DFT results

## C1 Si1 (No. 156), P = 5 GPa
GFN1-xTB (tight binding) results
hole mass (harmonic mean over directions): 0.931 m_e
experiment: C1 Si1 (6H, P63mc): hole mass = 1 m_e (p-type, Hall measurements)

## Ge2STe (R3m), +1.5% biaxial strain in the (0001) plane
mBJ results
hole mass (harmonic mean over directions): 0.130 m_e

## La2 O2 Te1 (No. 139)
PBE results
remark: doubtful
hole mass (harmonic mean over directions): 0.505 m_e

## rock-salt CaS
WC results
hole mass (harmonic mean over directions): 0.473 m_e

## Be1 Cd1 S1 Se1 (No. 156), (0001) in-plane biaxial strain of -2.25%
GLLB-SC results
hole mass (harmonic mean over directions): 0.436 m_e

## CdCN2 (R-3m)
LDA results
remark: doubtful
hole mass (harmonic mean over directions): 0.770 m_e

## c-BN, (110) in-plane biaxial strain of +3%
GFN1-xTB (tight binding) results
hole mass (harmonic mean over directions): 0.796 m_e
energy relative to the unstrained cell: 31.24 meV/atom
mean in-plane stress, positive in tension: 26.81 GPa

## Li1 Nb1 O2 (No. 194), P = 16 GPa
r2SCAN results
hole mass (harmonic mean over directions): 0.583 m_e

## rock-salt AgCl (Fm-3m)
LDA results
hole mass (harmonic mean over directions): 0.579 m_e

## C2 Si1 Ti1 (No. 115)
PBEsol results
hole mass (harmonic mean over directions): 1.182 m_e
shear modulus (Hill average): 57.23 GPa
Young's modulus (Hill average): 156.0 GPa
elastic constant C11: 357.9 GPa
elastic constant C12: 67.36 GPa

## zinc-blende GaP (No. 216), P = 1.5 GPa
r2SCAN results
hole mass (harmonic mean over directions): 0.229 m_e
experiment: GaP (F-43m) at ambient pressure: hole mass = 0.5 m_e (298 K)

## Al2 In1 P2 Sb1 (No. 119)
PBE results
hole mass (harmonic mean over directions): 0.194 m_e

## F6 Na1 Sb1 (No. 225), under uniaxial strain of +3% in the [111] direction, other dimensions fixed
LDA results
remark: doubtful
hole mass (harmonic mean over directions): 4.500 m_e

## GaB2N2P (I-4m2), +1.2% biaxial strain in the (001) plane
LDA results
hole mass (harmonic mean over directions): 0.343 m_e
energy relative to the unstrained cell: 3.418 meV/atom
mean in-plane stress, positive in tension: 4.807 GPa

## rock-salt MgSe, -1.5% axial strain in the [110] direction
PBE results
hole mass (harmonic mean over directions): 0.354 m_e
energy relative to the unstrained cell: 1.663 meV/atom
uniaxial stress, positive in tension: -1.685 GPa

## zinc-blende InP, P = 6 GPa
PBEsol results
hole mass (harmonic mean over directions): 0.159 m_e
experiment: InP (F-43m) at ambient pressure: hole mass = 0.4 m_e (averaged)